First-principles data

With optPBE-vdW, we obtain for hexagonal InFeO₃ (at 3 GPa) (remark: not the ground state) a density of states N(E) averaged over approximately EF ± 0.2 eV of 0.749 states/eV per atom, an electron spin polarization in an energy window around EF of -81.20 % and a largest on-site spin moment of 2.412 μB.
Calculations on NbRuFe4 (F-43m) with AM05 yield a density of states N(E) averaged over approximately EF ± 0.2 eV of 1.399 states/eV per atom, an electron spin polarization in an energy window around EF of -19.27 % and a largest on-site spin moment of 1.895 μB.